DFT results

* orthorhombic ordered Si<sub>0.75</sub>Ge<sub>0.25</sub>O<sub>2</sub> (space group Cmmm, orthorhombic), Bi on the Si site (site 2 of 2), 1 out of 6: r2SCAN (remark: doubtful) substitution energy 8.7 eV
* hexagonal MgMn<sub>6</sub>Sn<sub>3</sub>Ge<sub>3</sub> (space group P-6m2, hexagonal): PBEsol formation energy -0.1 eV per atom
* (100)-oriented tetragonal ordered Ga<sub>0.2</sub>Al<sub>0.8</sub>As surface (space group I-4, tetragonal), 18.0 Å thick film: MACE-MPA-0+D3(BJ) (machine-learned potential) surface energy 1.3 J/m²
* (010)-oriented orthorhombic ordered AlP<sub>0.2</sub>As<sub>0.6</sub>Sb<sub>0.2</sub> surface (space group Imm2, orthorhombic), 8.2 Å thick film: HSE06 ionization energy 5.4 eV
* trigonal InGaNAs (space group P3m1, trigonal): PET-MAD-S 1.6 (machine-learned potential) volume 19 Å³ per atom
* (010)-oriented monoclinic PbCd<sub>4</sub>S<sub>5</sub> surface (space group C2/m, monoclinic), 3.9 Å thick film: PBE0@PBE ionization energy 6.6 eV
* (001)-oriented orthorhombic ZrTi<sub>2</sub>N<sub>3</sub> surface (space group Immm, orthorhombic), 4.6 Å thick film: PBEsol work function 3.4 eV
* YAu4Ag (space group F-43m), Pd substituting for Au, 1 in 16: PBEsol density of states within about 0.4 eV of the Fermi level 0.451 states/eV per atom